Simulation summary

The In$_\text{Ir}$ defect in tetragonal IrOTi$_3$ (space group I4/mcm) (on 1 of 8 sublattice sites) was studied in BLYP (remark: doubtful: it includes the strain energy of another functional's geometry), where its ΔE$_{sub}$ equals 2.36 eV.
a (11$\bar{2}$0)-oriented hexagonal AsC$_2$InV$_4$ surface (space group P$\bar{6}$m2) (4.5 Å thick film) was studied in HSE, where its calculated band gap E$_g$ equals 0.00 eV.
a (110)-oriented tetragonal Ag$_4$NiSc$_5$ surface (space group P4/mmm) (4.6 Å thick film) was studied in r²SCAN, where its density of states within about 0.2 eV of the Fermi energy equals 1.000 states/eV per atom.
Within MACE-MPA-0+D3(BJ) (machine-learned potential), the neutral P$_\text{i}$ defect in tetragonal Al$_8$NP$_7$ (space group P$\bar{4}$m2) (64-atom simulation cell, with respect to the elemental phases) is found to have an E$_f$ of 2.53 eV.